Q: What does r²SCAN shifted to the HSE06 gap+SOC give for HfNI [R-3m]?
A: The theoretical blueshift of the absorption onset from the bandgap is 1.44 eV, the threshold energy for direct absorption of 10 per micrometer is 3.55 eV, the direct optical absorption coefficient α at λ = 589 nm is 0.00 per μm and the theoretical maximum power conversion efficiency of a 0.5 μm thick solar cell from direct absorption is 3.2 %.